First-principles data

Interstitial Pt in wurtzite GaN (P63mc) (charge +1, spin 1/2, about C1 symmetry, nucleus: N with 3 Ga at 1.90 to 2.10 Å and 1 Pt at 1.95 Å, 1.95 Å from the atom with the most spin) was studied in r²SCAN on HSE06 geometries, where its ¹⁴N nuclear quadrupole coupling constant equals -1.50 MHz and its atomic spin population (Voronoi partitioning) equals 0.308 electrons.
Within r²SCAN on HSE06 geometries, the Zn-S pair (ZnAl–SN) in AlN (charge +1, spin 1/2, about Cs symmetry, nucleus: N with 4 Al at 1.89 to 1.90 Å, 2.91 Å from the atom with the most spin, mean of 2 alike) is found to have a ¹⁴N nuclear quadrupole coupling constant of 0.31 MHz and an atomic spin population (Voronoi partitioning) of 0.054 electrons.
Within r²SCAN on HSE06 geometries, the N-F pair (NO–FO) in ferroelectric orthorhombic HfO$_2$ (charge +1, spin 1/2, on the O site with 3 Hf at a mean 2.10 Å and the O site with 3 Hf at a mean 2.10 Å, about C1 symmetry, nucleus: N with 3 Hf at 2.10 to 2.20 Å, part of the defect and with the most spin) (remark: the electron may be partly the host's own) is found to have a ¹⁴N nuclear quadrupole coupling constant of 5.78 MHz and an atomic spin population (Voronoi partitioning) of 0.826 electrons.